At the LDA level, orthorhombic BrCrI$_{2}$ in #38 (remark: not the ground state; doubtful: it includes the strain energy of another functional's geometry) shows a total energy with respect to the Ama2 structure of -0.100 meV atom⁻¹.